Computed values

Q: What does r²SCAN-D4/SMD//B3LYP-D4 give for the Si-N bond-breaking reaction in wet etching of silicon nitride by aqueous HF plus H3O⁺ (cluster model Si(NH2)(OH)2-NH2) (associative route in 1 M pre-associated etchant with 3 extra explicit solvent waters) (remark: this method missed its lab check; ωB97M-V's Si-N barriers are far below those from measured etch rates)?
A: The Gibbs free energy of activation ΔG‡ at 25 °C for the greatest climb from the reactants or any previously reached minimum is 50.5 kJ mol⁻¹ and the base-10 logarithm of the per-bond Eyring rate in s⁻¹ at 25 °C and a pre-associated etchant concentration of 1 mol L⁻¹ is 3.9.

Task: estimate the r2SCAN meta-GGA result for the complex formed by O-site F and a Zr-site vacancy in hafnium zirconium oxide HfZrO4 in Pc (polar orthorhombic phase, Hf and Zr in alternate (001) planes, charge -1, on the O site with 2 Hf at 2.04 to 2.13 Å and 1 Zr at 2.17 Å, atom: F with 2 Hf at 2.06 to 2.13 Å and 3 O at 2.61 to 2.66 Å, part of the defect).
Answer: ground-state q_Bader(F) -0.76 e

Q: What does CCSD(T) with measured sublimation enthalpies give for the reaction RuCl4(gas) + 2/3 B2H6(gas) ⟶ Ru(solid) + 4/3 BCl3(gas) + 2 H2(gas)?
A: The change in enthalpy on reaction, ΔH, at 298 K is -4.84 eV.

Task: estimate the r²SCAN-D4//ωB97X-D3(BJ) result for the gas-phase ion-pair formation e⁻ + Sn(nBu)Cl2 → SnCl2⁻ + nBu⁺ (rearranged) + e⁻ (remark: not checked against measurements).
Answer: minimum energy thermochemically required for the reaction at 0 K 6.28 eV

Q: What does ωB97M-V without VV10//ωB97X-D3(BJ) give for gaseous SiCl(NH2)3 (name: triaminochlorosilane) (remark: not checked against measurements)?
A: The mean static electronic polarizability volume α′ is 9.62 Å3.

Q: What does r²SCAN on r²SCAN+rVV10 geometries give for a slab model of the monoclinic ZrO2 (-111) surface (P21/c, free-standing, 6 cation layers) (Y-doped in the top cation layer, 2 Y on Zr sites and 1 oxygen vacancy per 44 Å², unpassivated) (remark: the same calculation in r2SCAN+rVV10 missed its lab check)?
A: The Y seg. energy vs. mid-slab position (favourable when negative) is -0.979 eV per Y.

Q: What does r2SCAN meta-GGA give for an O atom (bonded to 4 Zn; 2.38 Å from the defect) at interstitial H (charge +1; as a hydroxyl; nearest metals Zn at 2.6 Å, Zn at 2.6 Å, In at 2.6 Å, Zn at 2.8 Å and Zn at 2.8 Å) in amorphous In-Ga-Zn oxide (In:Ga:Zn = 5:1:6) (remark: such values missed their lab check; a learned potential made the glass; includes a lasting rearrangement of the glass)?
A: The ¹⁷O QCC (C_Q) is 2.63 MHz and the ηQ is 0.78.

Task: estimate the harmonic transition-state theory on optB88-vdW//rev-vdW-DF2 result for the reaction SiCH3* → CH3* + Si* on Si-terminated PtSi(011) (axes b < a < c) (remark: the same calculation in rev-vdW-DF2 missed its lab check on barriers).
Answer: decadic logarithm of the forward rate coefficient in s⁻¹ at 200 °C -2.1, decadic logarithm of the forward rate coefficient in s⁻¹ at 300 °C 0.6, decadic logarithm of the forward rate coefficient in s⁻¹ at 400 °C 2.5 and common logarithm of the rate constant of the back reaction in s⁻¹ per site, at 300 °C and unit coverages -2.2

Q: What does r²SCAN with a full core hole give for an O atom (neighbours Ga at 1.89 Å (which has 4 O), Zn at 1.96 Å (4 O), Zn at 2.04 Å (4 O), Zn at 2.09 Å (5 O); 2.46 Å from the defect) at an O vacancy (charge +2; the missing O was bonded to 1 In and 3 Zn; nearest metals Zn at 2.0 Å, Zn at 2.3 Å, In at 2.4 Å, Zn at 2.6 Å and Zn at 3.3 Å) in amorphous oxide with a metal composition of In:Ga:Zn = 1:1:4 (1 eV line broadening, absolute energy scale set by the measured peak of ZnO) (remark: such values missed their lab check; a learned potential made the glass)?
A: The E_onset (O K-edge, σ = 0.25 Mb) is 532.34 eV, the absorption-weighted mean photon energy ⟨E⟩ at the O K edge from 528 to 548 eV is 538.50 eV, the location of the 1st of 2 maxima in the O K-edge absorption cross-section is 535.5 eV and the O K-edge XAS peak position (peak 2 of 2) is 543.3 eV.

Q: What does HSE06 on r²SCAN+rVV10 geometries give for boron-doped wurtzite AlN (16.7% of cation sites) ((0001) film, biaxial strain ε = -2%, one quasi-random cation arrangement in an Al40B8N48 cell) (remark: this method missed its lab check)?
A: The calculated band-gap energy (counting any defect levels) is 5.97 eV.

Q: What does ωB97M-V/SMD//B3LYP-D4 give for the aqueous cleavage of the Si-Si bond of SiH2-SiH2 in the ring SiH2(SiH2)3 (a cluster model of amorphous silicon) by HF (3 further explicit waters, etchant at 1 mol/L, associative path) (remark: this method missed its lab check)?
A: The electronic energy of the product complex relative to the isolated reactants is -145.0 kJ mol⁻¹.

Q: What does RPBE//rev-vdW-DF2 give for an adlayer of CH3 on the Si termination of CoSi2(111) (lateral cell area: 1.12 nm²) (remark: not checked against measurements; lies above a mixture of thinner and denser layers in rev-vdW-DF2)?
A: The average binding energy per adsorbate at 3.6 per nm², with negative meaning bound is -1.89 eV.

Q: What does r2SCAN meta-GGA give for body-centred cubic tungsten (110) surface carrying one ruthenium adatom per surface cell (periodic surface cell of 114 Å²) (remark: not checked against measurements)?
A: The share of surface-reflected electrons that conserve k∥ is 0.75 and the fraction of electrons reflected into a different band is 0.16.

Task: estimate the r²SCAN ΔSCF on HSE06 geometries result for an Al atom (bonded to 3 O at 1.70 to 1.84 Å and 1 N at 1.86 Å; 0.8 Å into the amorphous Al2SiO5 from the interface at the N face (000-1) of GaN) in a stack of Al2SiO5-covered GaN(0001) (remark: atoms' shifts narrowly missed their lab check; one small model of the interface; the frozen core made Al's shifts 12% off in test molecules).
Answer: ΔBE(Al 2p) vs. the amorphous Al2SiO5 interior mean -0.88 eV

Task: estimate the ωB97M-V//r²SCAN+rVV10 result for the reaction MoOF5* + H2 → MoHF5(OH)* on amorphous Al2O3 with 7.2 OH per nm², carrying the product of MoF6 → MoF5* + F* (with one of the surface's O pulled off it and onto the Mo in the product's settled form, so that the unit has no bond to the surface) (slab cell with a surface area of 1.11 nm²) (remark: not checked against measurements; one patch of a glass that a learned potential made; the precursor's own reaction is doubtful; the slab has a lower form).
Answer: ETS − EIS, with the adsorbed state as initial state (IS) 2.54 eV, saddle-point energy relative to the isolated reactants 2.41 eV and reaction energy from the separated reactants to the adsorbed products 1.12 eV

Q: What does transition-state theory on r²SCAN+rVV10 (no better than guessing on published processes) give for the initial uptake of MoO2Br2 after the inhibitor acetylacetone (enol) (100 Pa; a full layer wherever it stays) on bare Mo(110) vs. amorphous Si3N4 (4.3 nm⁻² NH2, 4.3 nm⁻² NH) (partial pressure of the precursor: 10 Pa) (remark: this method missed its lab check on sticking probabilities; first steps on ideal surfaces, not a film's selectivity; one patch of a glass that a learned potential made; the slab has a lower form; this approach missed its lab check on selectivity; uptake on Mo(110) is rough)?
A: The log10 of the relative uptake rate on Mo(110) versus Si3N4 at 250 °C is -2.7.

Task: estimate the vdW-DF2 result for tricarbonyl(2,3-dimethylbutadiene)ruthenium adsorbed on TiN(111), with a full layer of O in the places of the next N (coverage 1.08 per nm², intact) (remark: not checked against measurements; an idealized termination).
Answer: adsorption energy (negative if bound) -0.60 eV

Task: estimate the B2GP-PLYP-D3(BJ)//ωB97X-D3(BJ) result for gaseous CS2 (name: carbon disulfide) (remark: not checked against measurements).
Answer: electron affinity E(optimized neutral) − E(optimized anion) 0.34 eV and E(neutral) − E(anion) at the anion's equilibrium geometry 1.14 eV

Task: estimate the r2SCAN meta-GGA result for monoclinic (P21/c) ZrO2 with Nb on 12.5% of the cation sites and N on 6.25% of the anion sites (stress-free, one quasi-random Zr28Nb4O60N4 cell) (remark: not checked against measurements).
Answer: relative energy with respect to the ferroelectric Pca2_1 phase -60.4 meV per formula unit

Q: What does r²SCAN+rVV10 give for Zr-substituted perovskite SrTiO3 (1 Zr on Ti sites per 4 formula units) ((001) film coherently strained to SrMoO3, space group P1, pseudocubic axes with a ≤ b) (remark: this method missed its lab check; for one orientation of the dopants; the cell is polar, so this may be a frozen ferroelectric's response; r2SCAN+rVV10 missed a lab check of how strain shifts anatase's soft mode; omits the quantum motion that keeps real SrTiO3 non-polar)?
A: The soft phonon frequency for polarization along a is 97 cm-1, the soft phonon frequency for polarization along b is 136 cm-1, the polar soft-mode frequency ωSM along c is 158 cm-1, the fractional soft-mode contribution to ε_ion along a is 0.12, the relative weight of the soft mode in the phonon part of the permittivity (E ∥ b) is 0.17 and the Δε_soft/ε_ion along c is 0.14.

Task: estimate the PBE0-D3(BJ)//ωB97X-D3(BJ) result for the gas-phase dissociation ZnCl(dmae) → Zn(dmae) + Cl (dmae: 2-dimethylaminoethoxo) (remark: not checked against measurements).
Answer: BDE at 0 K 4.65 eV

Task: estimate the ωB97M-V/SMD//B3LYP-D4 result for the aqueous cleavage of the In-O bond of [In(OH)3-OSi(OH)3]⁻ (a cluster model of a silicate of In) by water (extra explicit H2O: 3, medium: pure water, reaction: hydrolysis) (remark: this method missed its lab check; the metal has fewer neighbors than in many solids, so may react far more easily than its film; the metal may hold too few waters; ωB97M-V's barriers on metals are below measured ones; forms with a further bridge, which can be much lower, were left out).
Answer: Gibbs free energy of activation ΔG‡ at 25 °C for the greatest climb from the reactants or any previously reached minimum 23.3 kJ mol⁻¹ and log10 of the per-bond transition state theory rate in s⁻¹ at 25 °C in pure H2O 8.7

Task: estimate the r2SCAN meta-GGA result for N on O's site in monoclinic HfO2 in P21/c (on the 4e site with 3 Hf + 1 O neighbours at a mean 2.19 Å) (remark: this charge state isn't settled).
Answer: minimum N–O interatomic distance in charge state +3 1.28 Å and N displacement from the ideal lattice site, charge state +3 0.87 Å

Task: estimate the HSE06 on r²SCAN+rVV10 geometries result for wurtzite AlN with Mg on 25% of the cation sites and Si on 25% of the cation sites (stress-free, one quasi-random Al24Mg12Si12N48 cell, uniform polarization reversal through the layered hexagonal structure).
Answer: calculated band-gap energy (at the transition state) 3.42 eV